Calculated properties

* protolytic elimination of HI from MoI₄ + N₂H₄ to form Mo(NH₂NH)I₃ in the gas phase: ωB97X-D3(BJ) internuclear separation of the reacting Mo–I bond in the first reactant 2.53 angstrom, BO_Mayer(Mo–I) of the reacting bond in reactant 1 1.28, Hirshfeld atomic charge on molybdenum in reactant 1 0.34 e, H–N interatomic distance for the bond undergoing reaction in the second reactant 1.02 angstrom, MBO of the reacting H–N bond in reactant 2 0.99